Calculated properties

| formula | symmetry | system | method | result |
|---|---|---|---|---|
| Heusler MnPd2Sb | - | - | r²SCAN | ρ 9.69 g cm⁻³; E_coh per atom 3.94 eV atom⁻¹; DOS at the Fermi level 0.33 per eV per atom |
| ZnRh2Te | I4/mmm | - | r²SCAN | ρ 10.60 g cm⁻³; energy above the convex hull of competing phases 277 meV atom⁻¹; E_coh per atom 3.80 eV atom⁻¹; DOS at the Fermi level 0.55 per eV per atom |
| Co3Ni2Li5O10 | P-1 | - | r²SCAN | ρ 5.01 g cm⁻³; energy above the convex hull of competing phases 5 meV atom⁻¹; E_coh per atom 4.66 eV atom⁻¹ |
| YLa2 | I4/mmm | no spin | r²SCAN+rVV10 | ρ 5.77 g cm⁻³; E_coh per atom 4.22 eV atom⁻¹; DOS at the Fermi level 1.961 per eV per atom |
| W5Ge3 | I4/mcm | - | r²SCAN | ρ 15.62 g cm⁻³; energy above the convex hull of competing phases 225 meV atom⁻¹; E_coh per atom 6.21 eV atom⁻¹; DOS at the Fermi level 0.50 per eV per atom |
| Ni23Ge6Se4 | C222 | - | r²SCAN+rVV10 | ρ 8.54 g cm⁻³; energy above the convex hull of competing phases 45 meV atom⁻¹; E_coh per atom 4.73 eV atom⁻¹; DOS at the Fermi level 0.63 per eV per atom |
| BiLaOS2 | Pmn2_1 | - | r²SCAN+D4 | ρ 6.19 g cm⁻³; energy above the convex hull of competing phases -5 meV atom⁻¹ |
| Al2Ca3F12 | Ia-3d | - | r²SCAN+rVV10 | ρ 3.17 g cm⁻³; energy above the convex hull of competing phases 61 meV atom⁻¹; E_coh per atom 5.51 eV atom⁻¹ |
| Th3As4 | I-43d | - | r²SCAN+rVV10 | ρ 9.47 g cm⁻³; energy above the convex hull of competing phases -120 meV atom⁻¹; E_coh per atom 6.04 eV atom⁻¹ |
| TlGd4Al3Ta2O16 | C2/c | - | r²SCAN+rVV10 | ρ 8.20 g cm⁻³; energy above the convex hull of competing phases 25 meV atom⁻¹; E_coh per atom 6.97 eV atom⁻¹ |
| Bi2MnSe4 | C2/m | - | r²SCAN+rVV10 | ρ 7.09 g cm⁻³; energy above the convex hull of competing phases 1 meV atom⁻¹; E_coh per atom 3.34 eV atom⁻¹ |
| Cu3Ge4O12H2 | P-1 | - | r²SCAN+U+rVV10 | ρ 4.74 g cm⁻³; energy above the convex hull of competing phases 59 meV atom⁻¹ |